Simulation summary

formula & symmetry & method & atomic volume [Å^3/atom] \\
\hline
B2 Ni3 O8 Pt1 & C2/m, monoclinic & r2SCAN+U & 9.6 \\